First-principles data

According to PBEsol, SnFe2Si [#187] has a volume of 15 Å³/atom.

At the PBE level, WVZr [#74] ((010) in-plane biaxial strain of +2.4%) shows a volume of 18 Å³/atom.

According to PBEsol, TiZrSr2O6 [#99] (under 4 GPa pressure) has a volume of 13 Å³/atom.

According to PBEsol+U, AlVS3 [#155] has a volume of 17 Å³/atom.

According to r2SCAN, ZnCd4Mg2S7 [#166] ((0001) in-plane biaxial strain of +2%) has a volume of 19 Å³/atom.

According to PBE, Ni3RuLa2Si4 [#99] has a volume of 17 Å³/atom.

According to PBEsol, Al2YLuO6 [#121] has a volume of 10 Å³/atom.

According to PBEsol, Cd2Hg2O3S [#123] has a volume of 15 Å³/atom.